Ca2 Cu1 Mg2 [Ibam] by DFT (r2SCAN) → average volume of calcium atoms by Bader partitioning 18.9 Å3, average volume of magnesium atoms by Bader partitioning 30.2 Å3, average volume of copper atoms by Bader partitioning 35.2 Å3
Ni14 Rh1 Zn1 [Amm2] by DFT (r2SCAN) → average volume of nickel atoms by Bader partitioning 10.7 Å3, average volume of rhodium atoms by Bader partitioning 14.3 Å3, average volume of zinc atoms by Bader partitioning 10.1 Å3
K2 Rb1 Te3 [Cmcm] by r2SCAN+rVV10 → average volume of rubidium atoms by Bader partitioning 32.2 Å3, average volume of potassium atoms by Bader partitioning 24.6 Å3, average volume of tellurium atoms by Bader partitioning 55.3 Å3
B1 Mn1 Nb1 [Pmma] by DFT (r2SCAN) → average volume of niobium atoms by Bader partitioning 12.7 Å3, average volume of manganese atoms by Bader partitioning 11.5 Å3, average volume of boron atoms by Bader partitioning 10.2 Å3